| compound | case | functional | C-H distance in the transition state (breaking bond) [Å] | magnitude of the transition state's imaginary frequency (rigid slab) [cm-1] | net Bader charge on the adsorbate in the transition state [e] | zero-point correction to the forward barrier [eV] |
|---|---|---|---|---|---|---|
| reaction Ir(Me-amd)(CO)2* → Ir(CH3NC(CH3)NCH2)(CO)2* + H* on Ir(111) precovered with 1.9 Me-amd per nm² | 1.61 nm² cell, Me-amd: N,N'-dimethylacetamidinate | rev-vdW-DF2 | 1.74 | 253 | -0.55 | -0.14 |